A C atom (bonded to 3 F and C) of intact adsorbed CF3COOH on dehydrated amorphous SiO₂ surface exposing strained silicon atoms and bearing 1.4 free OH groups per square nanometer (at a coverage of 0.69/nm²) was studied in r2SCAN on r2SCAN+rVV10 geometries (remark: one small patch, and a learned potential made the glass; the surface is metastable, as it has a lower form; at best metastable, as a reacted form is lower; less sure, as electrons probably drifted into a level that the hole pulls down), where its final-state Bader charge of C, including the core-hole charge equals 0.95 e and its Bader electrons gained by the adsorbate upon core-hole creation (overestimates the charge transfer) equals 0.13.

A C atom (in C8H20N2Si; bonded to 3 H and C; C-C 1.52 Å; one of 3 alike) of reacted SiH2(NHtBu)2 (split into C8H21N2Si (on Ru) and H (on Ru)) on bare Ru(0001) surface (at a coverage of 0.63/nm²) was studied in r2SCAN on r2SCAN+rVV10 geometries (remark: other products may be lower), where its Bader atomic charge q(C) in the electronic ground state equals -0.04 e, its final-state Bader charge of C, including the core-hole charge equals -1.12 e, its Bader electrons gained by the adsorbate upon core-hole creation (overestimates the charge transfer) equals 0.46 and its CLS_max − CLS_min for C 1s over like atoms (initial state) equals 0.28 eV.